amorphous Si3N4 with 4.3 NH2 and 4.3 NH per nm², carrying the product of N-H* + Ru(C6H6)(chd) → N-Ru(C6H6)(chd·H)*, reaction Ru(C6H6)(chd·H)* + H2 → Ru(chd·H)(H2)* + C6H6 (with the co-reactant's H-H bond parted), in-plane cell area 1.16 nm²
functional: rev-vdW-DF2//r2SCAN+rVV10
remark: not checked against measurements; its edge-sharing tetrahedra may be unusually reactive; one patch of a glass that a learned potential made; the precursor's own reaction is doubtful; the slab has a lower form
E(adsorbed products) − E(separated reactants): -0.42 eV
reaction energy to the fully separated products, referenced to the separated reactants: 0.44 eV
E_des of the gaseous product: 0.86 eV